Computed values

Crystal; Symmetry; System; Theory; Electron affinity χ [eV]
IrGaS; #31; (011) slab, Ga-terminated, with S beneath, from the bulk band edges; DFT (r2SCAN); 4.73
stannite copper cadmium germanium selenide; -; (001) slab, terminated by half a plane of Cu, with 2 Se beneath, from the bulk band edges; hybrid DFT (HSE06); 4.42